Calculated properties

rock-salt PbTe (Fm-3m), (001) surface, 9.8 Å film by DFT-LDA (remark: doubtful: it includes the strain energy of another functional's geometry) -> surface energy 0.33 J/m²
In2GaAs2Sb (No. 156), (11-20) slab, 4.3 Å thin film by PET-OMAD-S (machine-learned potential) -> surface energy 0.39 J/m²
ordered CdS0.5Se0.5 (No. 129), (100) slab, 8.0 Å thin film by GGA-PBEsol -> surface energy 0.35 J/m²
NaBiS2 (No. 166), (11-20) slab, 4.1 Å thin film by r2SCAN meta-GGA -> surface energy 0.30 J/m²
WMo2Si6 (C222), (001) surface, 13.2 Å film by MS2 (remark: doubtful: it includes the strain energy of another functional's geometry) -> surface energy 2.21 J/m²
NaMnH4 (No. 65), (010) slab, 13.5 Å thin film by GGA-PBE (remark: doubtful: it includes the strain energy of another functional's geometry) -> surface energy 0.04 J/m²
beta-ZrSi (No. 63), (110) slab, 14.0 Å thin film by GGA-PBEsol -> surface energy 2.64 J/m²
Cu, (001) slab, 3.6 Å thin film by GGA-PBE (remark: doubtful: it includes the strain energy of another functional's geometry) -> surface energy 1.47 J/m²; vs experimental value: Cu (Fm-3m): mean surface energy = 1.67 J/m² (near melting point)
SnGe2Te3 (No. 8), (010) slab, 4.3 Å thin film by GGA-PBE -> surface energy 0.17 J/m²
PdNiSi4 (R-3m), (11-20) surface, 3.9 Å film by GGA-PBEsol -> surface energy 1.24 J/m²
LaFe2P2 (I4/mmm), (101) surface, 3.6 Å film by PET-OMat-S (machine-learned potential) -> surface energy 1.47 J/m²
FeCoTe2 (No. 44), (100) slab, 7.9 Å thin film by SevenNet-l3i5 (machine-learned potential) -> surface energy 0.48 J/m²